Simulation summary

According to SevenNet-0 (machine-learned potential), tetragonal Mg<sub>2</sub>Ag(0 0 1) surface in #139 (t<sub>film</sub> = 15.1 Å) has a surface energy of 0.46 J/m2. At the EAM (force field) level, B2 TiFe(1 1 0) surface (t<sub>film</sub> = 12.4 Å) shows a surface energy of 1.79 J/m2. At the DFT-PBE level, orthorhombic WGeSi(0 0 1) surface in #63 (t<sub>film</sub> = 9.3 Å) shows a surface energy of 1.86 J/m2. At the SevenNet-0 (machine-learned potential) level, rhombohedral scandium aluminate(11-20) surface in #161 (t<sub>film</sub> = 7.6 Å) shows a surface energy of 1.38 J/m2. According to DFT-PBE, wurtzite cadmium sulphide(10-10) surface (t<sub>film</sub> = 7.3 Å) has a surface energy of 0.31 J/m2. According to PET-OMat-S (machine-learned potential), orthorhombic InAl<sub>2</sub>PAs<sub>2</sub>(1 0 0) surface in #44 (t<sub>film</sub> = 6.1 Å) has a surface energy of 0.69 J/m2. At the DFT-PBE level, the (100) surface of Bi2O2Se in I4/mmm (3.9 Å film) shows a surface energy of 0.37 J/m2. At the DFT-PBEsol level, rhombohedral CoMnN<sub>2</sub>(11-20) surface in #160 (t<sub>film</sub> = 6.0 Å) (remark: doubtful) shows a surface energy of 1.61 J/m2.